Task: estimate the HSE06 on r2SCAN geometries result for an O atom (bonded to 3 In; 1.86 Å from the defect) at interstitial H (charge +1; as a hydroxyl; nearest metals Ga at 2.5 Å, In at 2.7 Å, In at 2.8 Å, Ga at 3.1 Å and In at 3.1 Å) in amorphous oxide of In and Ga in the atomic ratio 2:1 (remark: such values missed their lab check; a learned potential made the glass; includes a lasting rearrangement of the glass).
Answer: ¹⁷O C_Q 3.06 MHz

Q: What does DFT (r2SCAN) give for an O atom (bonded to 1 In and 2 Ga; to 2 In and 1 Ga without the defect; 3.35 Å from the defect) at interstitial H (charge -1; as a hydroxyl; nearest metals Ga at 2.5 Å, In at 2.7 Å, Ga at 3.1 Å, In at 3.2 Å and Ga at 3.2 Å) in amorphous oxide of In and Ga in the atomic ratio 1:2 (remark: such values missed their lab check; a learned potential made the glass; the structure isn't a minimum in HSE06; metals trap two of the electrons, and in HSE06 such forms are almost never as stable as charge +1; includes a lasting rearrangement of the glass)?
A: The ¹⁷O C_Q is 5.40 MHz and the quadrupolar asymmetry parameter ηQ is 0.17.

Q: What does DFT (r2SCAN) give for an O atom (bonded to 2 Ga and 1 Zn; 3.14 Å from the defect) at an O vacancy holding one H (charge +1; as H on metal; the missing O was bonded to 2 Ga and 1 Zn; nearest metals Ga at 1.6 Å, Zn at 2.4 Å, Ga at 2.4 Å, Ga at 3.1 Å and Ga at 3.1 Å) in amorphous oxide of Ga and Zn in the atomic ratio 2:1 (remark: such values missed their lab check; a learned potential made the glass)?
A: The ¹⁷O C_Q is 4.85 MHz and the quadrupolar asymmetry parameter ηQ is 0.27.

Q: What does LAK on r2SCAN geometries give for an O atom (bonded to 1 In, 1 Ga and 2 Zn; 2.37 Å from the defect) at an O vacancy holding one H (charge -1; as H on metal; the missing O was bonded to 2 In and 1 Zn; nearest metals In at 1.8 Å, In at 1.9 Å, Zn at 2.2 Å, Ga at 2.8 Å and Ga at 3.0 Å) in InGaZnO4 in the amorphous phase (remark: such values missed their lab check; a learned potential made the glass; the structure isn't a minimum in HSE06; it may ionize in a larger cell; metals trap two of the electrons, and in HSE06 such forms are almost never as stable as charge +1)?
A: The ¹⁷O C_Q is 2.81 MHz.

Q: What does HSE06 on r2SCAN geometries give for an O atom (bonded to 3 In and 1 Zn; 3.26 Å from the defect) at interstitial H (charge -1; as a hydroxyl; nearest metals Zn at 2.4 Å, Zn at 2.4 Å, Zn at 2.4 Å, Ga at 2.6 Å and In at 2.7 Å) in amorphous In-Ga-Zn oxide (In:Ga:Zn = 5:1:6) (remark: such values missed their lab check; a learned potential made the glass; it may ionize in a larger cell; metals trap two of the electrons, and in HSE06 such forms are almost never as stable as charge +1; includes a lasting rearrangement of the glass)?
A: The ¹⁷O C_Q is 3.38 MHz.

Task: estimate the LAK on r2SCAN geometries result for an O atom (bonded to 4 In; 3.23 Å from the defect) at interstitial H (charge -1; as a hydroxyl; nearest metals In at 2.5 Å, In at 2.7 Å, In at 2.8 Å, In at 3.2 Å and In at 3.3 Å) in amorphous In-Ga-Zn oxide (In:Ga:Zn = 4:1:1) (remark: such values missed their lab check; a learned potential made the glass; metals trap two of the electrons, and in HSE06 such forms are almost never as stable as charge +1; includes a lasting rearrangement of the glass).
Answer: ¹⁷O C_Q -2.97 MHz

Task: estimate the DFT (r2SCAN) result for an O atom (bonded to 2 In and 1 Ga; 2.45 Å from the defect) at an O vacancy with one H 2.2 Å away (charge -1; as H on metal; the missing O was bonded to 2 In and 1 Zn; the metals nearest to the vacant site are In at 1.6 Å, Zn at 1.7 Å, In at 2.4 Å, Ga at 3.3 Å and In at 3.5 Å) in amorphous oxide with a metal composition of In:Ga:Zn = 3:1:1 (remark: such values missed their lab check; a learned potential made the glass; it may ionize in a larger cell; metals trap two of the electrons, and in HSE06 such forms are almost never as stable as charge +1).
Answer: ¹⁷O C_Q 5.31 MHz and quadrupolar asymmetry parameter ηQ 0.62

Q: What does r2SCAN with semicore states give for an O atom (bonded to 3 Ga at 1.82 to 1.97 Å) in amorphous oxide with a metal composition of In:Ga:Zn = 1:4:1 (quenched sample no. 8, free of defects) (remark: such values missed their lab check; a learned potential made the glass)?
A: The ¹⁷O C_Q is 4.05 MHz.

Q: What does LAK on r2SCAN geometries give for an O atom (neighbours In at 2.13 Å (which has 6 O), In at 2.13 Å (4 O), In at 2.17 Å (5 O), In at 2.39 Å (6 O); 2.36 Å from the defect) at an O vacancy (charge 0; the missing O was bonded to 3 In; nearest metals In at 1.6 Å, In at 2.0 Å, In at 2.1 Å, Zn at 3.6 Å and Zn at 3.6 Å) in amorphous oxide of In and Zn in the atomic ratio 2:1 (remark: such values missed their lab check; a learned potential made the glass)?
A: The ¹⁷O C_Q is 3.02 MHz and the quadrupolar asymmetry parameter ηQ is 0.76.

Q: What does LAK on r2SCAN geometries give for an O atom (bonded to 1 Ga and 2 Zn; 2.91 Å from the defect) at an O vacancy holding one H (charge +1; as H on metal; the missing O was bonded to 2 Ga and 1 Zn; nearest metals Ga at 1.8 Å, Zn at 2.2 Å, Ga at 2.9 Å, Zn at 3.1 Å and Zn at 3.2 Å) in amorphous oxide with a metal composition of In:Ga:Zn = 1:1:2 (remark: such values missed their lab check; a learned potential made the glass; includes a lasting rearrangement of the glass; the sign means little, as η is near 1)?
A: The ¹⁷O C_Q is -4.81 MHz.

Q: What does DFT (r2SCAN) give for an O atom (bonded to 1 In, 1 Ga and 2 Zn; 2.58 Å from the defect) at an O vacancy holding one H (charge -1; as H on metal; the missing O was bonded to 1 In, 1 Ga and 1 Zn; nearest metals Ga at 1.8 Å, Zn at 1.9 Å, Zn at 2.5 Å, In at 2.7 Å and Ga at 3.6 Å) in amorphous In-Ga-Zn oxide (In:Ga:Zn = 2:1:2) (remark: such values missed their lab check; a learned potential made the glass; it may ionize in a larger cell; metals trap two of the electrons, and in HSE06 such forms are almost never as stable as charge +1)?
A: The ¹⁷O C_Q is -3.59 MHz and the quadrupolar asymmetry parameter ηQ is 0.14.

Q: What does LAK on r2SCAN geometries give for an O atom (bonded to 1 In and 2 Ga; 3.36 Å from the defect) at an O vacancy with one H 3.8 Å away (charge -1; as H on metal; the missing O was bonded to 3 Ga; the metals nearest to the vacant site are Ga at 1.4 Å, In at 2.1 Å, Zn at 2.4 Å, Ga at 3.3 Å and Ga at 3.4 Å) in amorphous oxide with a metal composition of In:Ga:Zn = 1:3:2 (remark: such values missed their lab check; a learned potential made the glass; metals trap two of the electrons, and in HSE06 such forms are almost never as stable as charge +1)?
A: The ¹⁷O C_Q is 5.10 MHz.

Task: estimate the DFT (r2SCAN) result for an O atom (bonded to 2 In and 2 Zn; 3.27 Å from the defect) at an O vacancy holding one H (charge +1; as H on metal; the missing O was bonded to 1 In and 3 Zn; nearest metals Zn at 2.0 Å, Zn at 2.2 Å, In at 2.6 Å, Zn at 2.7 Å and Zn at 3.2 Å) in amorphous oxide of In and Zn in the atomic ratio 1:5 (remark: such values missed their lab check; a learned potential made the glass).
Answer: ¹⁷O C_Q -2.40 MHz and quadrupolar asymmetry parameter ηQ 0.84

Q: What does r2SCAN with semicore states give for an O atom (bonded to 3 In at 2.06 to 2.13 Å) in amorphous oxide with a metal composition of In:Ga:Zn = 3:2:1 (quenched sample no. 8, free of defects) (remark: such values missed their lab check; a learned potential made the glass)?
A: The ¹⁷O C_Q is 4.52 MHz.

Task: estimate the LAK on r2SCAN geometries result for an O atom (bonded to 1 In, 1 Ga and 1 Zn; 2.93 Å from the defect) at an O vacancy with one H 2.3 Å away (charge -1; as H on metal; the missing O was bonded to 1 In, 2 Ga and 1 Zn; the metals nearest to the vacant site are Ga at 1.6 Å, In at 1.7 Å, Ga at 2.5 Å, Zn at 2.6 Å and In at 3.7 Å) in amorphous oxide with a metal composition of In:Ga:Zn = 1:2:1 (remark: such values missed their lab check; a learned potential made the glass; metals trap two of the electrons, and in HSE06 such forms are almost never as stable as charge +1).
Answer: ¹⁷O C_Q 3.79 MHz

Q: What does LAK on r2SCAN geometries give for an O atom (bonded to 3 In and 1 Ga at 1.86 to 2.43 Å) in amorphous oxide of In and Ga in the atomic ratio 1:1 (quenched sample no. 7, free of defects) (remark: such values missed their lab check; a learned potential made the glass; the sign means little, as η is near 1)?
A: The ¹⁷O C_Q is -2.46 MHz.